Calculated properties

r2SCAN meta-GGA predicts that TaNbCN (P3m1, no. 156) has a D(E) averaged from about 0.4 eV below to about 0.4 eV above E_F of 0.486 states/eV per atom.